First-principles data

crystal, symmetry, system, method, remark, result
cubic magnesium nickel oxide (Mg3NiO4), Pm-3m, temperature: 600, Boltzmann equation in the hybrid HSE06, without scattering by spins, "average lattice thermal conductivity at 600 K from the Boltzmann transport equation (HSE06) 16.69 W m⁻¹ K⁻¹; lattice thermal conductivity along the least conductive direction at 600 K (BTE, HSE06) 16.69 W m⁻¹ K⁻¹; ratio of maximum to minimum directional lattice thermal conductivity at 600 K from the Boltzmann transport equation with HSE06 1.00"
cubic strontium lanthanum oxide (SrLa2O4), Fd-3m, temperature: 600, Boltzmann equation in the hybrid HSE06, -, "average lattice thermal conductivity at 600 K from the Boltzmann transport equation (HSE06) 3.80 W m⁻¹ K⁻¹; lattice thermal conductivity along the least conductive direction at 600 K (BTE, HSE06) 3.80 W m⁻¹ K⁻¹; ratio of maximum to minimum directional lattice thermal conductivity at 600 K from the Boltzmann transport equation with HSE06 1.00; phonon ⟨Γ/ω⟩ at 600 K (HSE06, BTE) 6.52 %; coherence fraction κ_C/κ_L at 600 K (HSE06, BTE) 11.59 %"